At the HSE06 level, a neutral Ti monovacancy (VTi) in C3 Nb2 Ta3 Ti1 (space group P3m1) (36-atom host supercell, chemical potentials taken from the elemental phases) (remark: doubtful: it includes the strain energy of another functional's geometry) shows an E_form of 5.62 eV.

According to r²SCAN, a neutral H interstitial (H_i) in B4 Ir4 La1 (space group P4_2/n) (36 atoms per supercell) has a maximum host-atom displacement of 0.220 Å.

At the r²SCAN level, a (001)-oriented Co1 Mn3 Si1 surface (space group P2_13) (film 6.0 angstroms in thickness) (remark: doubtful) shows a surface energy σ of 1.97 J/m2.

According to PBEsol, Pt3Ag5 (space group Cmmm) has a N(E) within ~0.4 eV of EF of 0.545 states/eV per atom, a shear modulus (VRH average) of 44.59 GPa, a Young's modulus E in the Hill approximation of 123.0 GPa, a ν (Hill average) of 0.379, a polycrystalline P-wave velocity of 3.953 km/s and a polycrystalline shear wave velocity of 1.743 km/s.

According to HSE06, a neutral Pt monovacancy (VPt) in Pd5 Pt2 (space group C2/m) (28 atoms per supercell) has a N(E) within ~0.4 eV of EF of 1.209 states/eV per atom.

At the r²SCAN level, I substituting for Se (ISe) in ordered Cd0.25Hg0.75Se (space group I-42m) (substitution level 1/16) shows a ΔE_sub of 0.15 eV.

At the MACE-MPA-0 (machine-learned potential) level, Co1 Ni3 Ta4 Ti8 (space group I4/mmm) shows a bulk modulus B of 154 GPa.

At the HSEsol level, La substituting for Ba (LaBa) (site 1 of 3) in Ba6 Ga2 O1 (space group P2_1/c) (substitution level 1/24) shows a N(E) within ~0.4 eV of EF of 0.751 states/eV per atom.

At the PBEsol level, the (100) surface of Pb2OF2 (space group P42/nmc) (12.3 Å film) shows a surface energy σ of 0.31 J/m2.

At the PET-OMat-S (machine-learned potential) level, Fe1 Ni2 Pt1 (space group I-4m2) shows a formation energy per atom of -0.17 eV atom⁻¹.

At the r2SCAN+rVV10 level, Mn1 O14 Sn2 Sr6 Ti1 (space group Amm2) (remark: doubtful: it includes the strain energy of another functional's geometry) shows a formation energy per atom of -2.87 eV atom⁻¹.

According to HISS, ZrTi2C3 (space group I4/mmm) has a N(E) within ~0.2 eV of EF of 0.086 states/eV per atom.

According to r2SCAN+rVV10, Ge2 Se3 Sn2 Te1 (space group Amm2) has a hole effective mass mh* harmonically averaged over directions of 0.143 m0.

According to r²SCAN, N substituting for O (site 1 of 2) in LiGaMn2O6 (space group R3) (8.33% N) (remark: doubtful) has a calculated maximum bandgap in the neighbourhood of the Fermi energy of 1.301 eV and a calculated electronic gap between occupied and empty levels of 1.301 eV.

At the r²SCAN level, As1 C2 Hf4 Te1 (space group P-6m2) shows a formation energy per atom of -1.05 eV atom⁻¹.

At the PBEsol level, neutral antisite Zr on the Ti sublattice (ZrTi) in Al1 Sc1 Ti1 Zr1 (space group P4/nmm) (32 atoms per supercell) shows a N(E) within ~0.4 eV of EF of 0.990 states/eV per atom.